Calculated properties

zinc-blende gallium arsenide, Cu-S pair (Cu_Ga–S_As), q = -1, C3v; r2SCAN; bond length r(S–Cu) at the defect centre (64-site cell, one-point Brillouin-zone sampling): 2.348 Å; total magnetic moment (spin contribution): 0 Bohr magnetons
reaction Ni(iPr-amd)2* → Ni(iPr-amd)* + iPr-amd* on Al/Ni-terminated NiAl(110) precovered with 12.2 Al per nm², 1.64 nm² cell, iPr-amd: N,N'-diisopropylacetamidinate; rev-vdW-DF2 (remark: this method missed its lab check on clean surfaces' barriers; the saddle has no imaginary mode on a rigid slab; the surface itself rearranges); transition-state energy relative to the gas-phase reactant: -3.25 eV
monoclinic (P21/c) HfO2 where Al occupies 6.25% of the cation sites and H occupies 3.12% of the anion sites, relaxed lattice parameters and positions (zero stress), one Hf30Al2O62H2 SQS, no configurational averaging; HSE06 on r2SCAN+rVV10 geometries (remark: not checked against measurements); offset of the highest occupied level from that of the polar Pca2_1 phase, aligned at the anions: 0.30 eV; CBM relative to the polar Pca21 phase's CBM, anion-aligned: -0.09 eV
gaseous NbCl4(NHMe), name: tetrachloro(methylamido)niobium; binary-encounter-Bethe (BEB) theory on G0W0 levels//ωB97X-D3(BJ) (remark: not checked against measurements); total electron-impact ionization cross section at 100 eV: 22.9 Å²; total electron-impact ionization cross section at 200 eV: 17.8 Å²; total electron-impact ionization cross section at 500 eV: 10.3 Å²; total electron-impact ionization cross section at 1000 eV: 6.20 Å²
β-silicon nitride (space group P63/m), Zn-for-Si substitution (Zn_Si), charge q = 0, 2S = 2, direction-averaged; r2SCAN + T-matrix and Boltzmann transport (remark: this method missed its lab check; leaves out scattering by the defect's spin or reorientation; may not be converged in the phonon mesh; this method makes the pure crystal's conductivity far too high; a defect's relative effect may be much too large; the force constants are rough; sensitive to a small gap between the defect's levels); defect concentration for a 10% reduction in lattice thermal conductivity at 300 K: 2.4e+18 cm^-3; defect concentration for a 50% reduction in lattice thermal conductivity at 300 K: 3.5e+19 cm^-3
ligand-exchange pathway from NbF5 + In(CH3)3 to Nb(CH3)F4 + In(CH3)2F in the gas phase; transition-state theory with Eckart tunneling on ωB97M-V//ωB97X-D3(BJ) (remark: not checked against measurements; in ωB97M-V at 300 °C it's limited by the products' separation, so only an upper bound; overstated, as the saddle lies below the reactants); log10 of the fraction of collisions leading to reaction at 100 °C (high-pressure limit): -5.1; log10 of the fraction of collisions leading to reaction at 200 °C (high-pressure limit): -3.9; log10 of the fraction of collisions leading to reaction at 300 °C (high-pressure limit): -3.2; log10 of the fraction of collisions leading to reaction at 400 °C (high-pressure limit): -2.8
α-cristobalite SiO2(101) surface with 4.9 single silanol groups per nm², band of the O-H stretch of weakly hydrogen-bonded OH bonded to Si (4 modes per cell) at the reacting site after the step O-H* + MoOCl4 → O-MoOCl3* + HCl, lateral cell size 1.6 nm²; r2SCAN+rVV10 (remark: not checked against measurements; the product may have lower forms); IR intensity per cell with the field normal to the surface: 130 km/mol
interstitial H in amorphous In-Ga-Zn oxide (In:Ga:Zn = 2:3:1), mean over 3 sites with 2 In + 1 Zn around the hydroxyl's O, Fermi level at the conduction band minimum, against ½H2; HSE06 (remark: a learned potential made the glass; not checked against measurements); formation energy in charge state +1: -0.75 eV
(Ge, Ce) co-doped monoclinic ZrO2 (P21/c) with 3.12% Ge and 3.12% Ce on the cation sites, relaxed lattice parameters and positions (zero stress), one Zr30GeCeO64 SQS, no configurational averaging; HSE06 on r2SCAN+rVV10 geometries (remark: not checked against measurements); theoretical bandgap energy (counting any defect levels): 4.12 eV
wurtzite gallium nitride, P-N pair (P_N–N_i), charge 0, spin 1/2, about Cs symmetry, nucleus: N with 1 P at 1.61 Å and 3 Ga at 1.89 to 2.18 Å, part of the defect, 1.61 Å from the atom with the most spin; HSE06; ¹⁴N isotropic hyperfine coupling constant: 6.08 MHz; axial part b of the ¹⁴N hyperfine interaction (A∥ = a_iso + 2b): 8.77 MHz; ¹⁴N NQCC: -2.70 MHz; asymmetry parameter η: 0.37; atomic spin population (Voronoi partitioning): 0.142 electrons; s contribution to the site's PAW-sphere spin magnetisation: 0.004 electrons
aqueous-phase attack of H2O on the oxide of SiGe (modeled by the Ge(OH)F2-OSiH3 cluster) with rupture of the Ge–O bond, 3 further explicit waters, in pure water, a second alternative to the lowest path found, associative path; PBE0-D3(BJ)/SMD//B3LYP-D4 (remark: this method missed its lab check; rough, as a constrained structure stands in for a saddle); Gibbs energy of activation at 25 °C taken as the largest increase from the reactants or any preceding minimum: 33.4 kJ/mol
clean Ta-terminated θ-TaN(0001), ordered monolayer of the amine C6H7N (R-NH2 → RNH2*, R = phenyl), grafting density 4.48 molecules/nm², 2 per simulation cell; rev-vdW-DF2 (remark: this kind of calculation missed its lab check; such changes were mostly too negative; a ring has leant over, and binds through its carbons); overlayer-induced change in work function ΔW: -2.34 eV
a-SiCN:H with 21 at.% H (modeled as Si46N32C26H28), reaction Si-N + HCl → Si-Cl + H-N of one molecule with one Si-N bond, at one 1.71 Å bond picked for a low transition state and as typical, with the attacked Si bonded to 1 H and 3 N, and the leaving N to 1 H and 2 Si at angles of 92° and 131° to the bond; r2SCAN+rVV10 (remark: the glass is a bond-switching model; this glass's gap and easiest reactions may be those of defects; the attacked bond doesn't fully break); ZPE(products) − ZPE(free reactant molecule) − ZPE(empty glass): 0.17 eV
peroxyacetic acid oxidation of the Si-Si bond in SiF3-Si(SiH3)(GeH3)2, a cluster model of SiGe, in water, multistep oxidation in 1 M etchant with 3 extra explicit solvent waters; LC-ωPBE-D3(BJ)/SMD//B3LYP-D4 (remark: this method missed its lab check); Gibbs free energy of the reactant complex relative to the separated reactants at 25 °C: 25.8 kJ/mol; activation free energy ΔG‡ from the isolated reactants to TS1 at 25 °C (H transfer with formation of the Si-O bond): 35.1 kJ/mol; ΔG(INT) vs. separated reactants (adduct, 25 °C): 27.9 kJ/mol; TS2 free energy relative to the sum of the isolated reactants (Si-O forms as Si-Si and O-O break with H transfer, T = 25 °C): 57.4 kJ/mol; free energy of the product complex with respect to the isolated reactants at 25 °C: -490.6 kJ/mol
antipolar Pbca HfO2:La (La on 12.5% of cation sites, compensating O vacancies on 3.12% of O sites), adjacent cation planes normal to b of the polar phase filled with dopant in turn, Hf28La4O62 periodic cell, no epitaxial constraint, relaxed lattice; LDA (remark: not checked against measurements); shortest pseudocubic lattice parameter: 5.039 Å; intermediate axis length of the pseudocubic unit cell: 5.079 Å; longest edge of the pseudocubic cell: 5.211 Å
inward diffusion of O at the TiN(100) surface, O areal density 1.4 nm⁻², initial state: most stable surface site, final state: most stable subsurface site no deeper than 2.15 Å; RPBE on rescaled rev-vdW-DF2 geometries (remark: not checked against measurements); Ea (overall, without ZPE): 3.40 eV
vanadium on In's site in free-standing monolayer InSe; dielectric-dependent range-separated hybrid r2SCAN; q at EF = E_VBM + Eg/2: 0.00 e; upper end of the range of stable charges: 1 e; minimum stable charge state: -1 e
clean Pt(111), C atom (in C12H9Co2O6; bonded to C and 2 Co, and to Pt of the surface) of reacted dicobalt hexacarbonyl tert-butylacetylene (split into C12H9Co2O6 (on Pt) and H (on Pt)), adsorption density 0.94 nm⁻²; PBEsol ΔSCF on r2SCAN+rVV10 geometries (remark: not checked against measurements; other products may be lower); core-level C 1s binding-energy shift (relative to C bonded to H, C and 2 Co in gaseous CCTBA, after adding the adsorbate-free surface's work function): -0.87 eV
ligand exchange Ir(hfac)(CO)2 + AlCl3 → IrCl(CO)2 + Al(hfac)Cl2 in the gas phase, hfac: hexafluoroacetylacetonate; ωB97M-V//ωB97X-D3(BJ) (remark: not checked against measurements); TS enthalpy at 298 K relative to separated reactants (singlet pathway, step 1 of 2): -57.4 kJ/mol
Ga3AlP4 (space group P-43m), interstitial As, an ordered alloy; r2SCAN with HSE06 band edges (remark: a lower state may be missing; the guest may have taken a host atom's site; a further charge may be stable); q_max (stable charge states): 1 e
HfO2(001) (monoclinic, clean surface), surface Hf atom (bonded to 5 O, and to O of the adsorbate; 0.8 Å below the adsorbate-free surface's top heavy atom) beside adsorbed atomic O, adsorption density 0.95 nm⁻²; HSE06 ΔSCF on r2SCAN+rVV10 geometries (remark: its lab check passed, but had no case like this; the surface is metastable, as it has a lower form; its calibration, in a metal, may not carry over; less sure for a transition metal in a compound); Hf 4f7/2 binding energy (referenced to the vacuum level of the adsorbate-free surface, calibrated to one measured line): 22.25 eV
clean Al(111), reaction SiH2Cl2 → SiH2Cl* + Cl* (dissociative adsorption), 1.10 nm² slab cell; transition-state theory on r2SCAN+rVV10 (remark: this method missed its lab check on barriers; a higher saddle may lie on the way; a lower path may exist); log10 of the rate constant in s⁻¹ from the adsorbed state at 300 °C: 3.6; log10 of the rate constant in s⁻¹ from the adsorbed state at 400 °C: 5.0
Ga2O3 (amorphous), O atom (bonded to 3 Ga at 1.84 to 2.04 Å) (the higher in coupling of 2 such), quenched structure 7, no defects; r2SCAN with semicore states (remark: such values missed their lab check; a learned potential made the glass); ¹⁷O quadrupole coupling constant (C_Q): 6.86 MHz
Zn4SeS3 (space group P-43m), Br on S's site, an ordered alloy; HSE06 + a hydrogenic model with r2SCAN's band mass (remark: the host's gap may be too narrow; this method missed its lab check); (0/+1) defect level above the top of the valence band: 3.00 eV; (0/+1) defect level below the bottom of the conduction band: 0.03 eV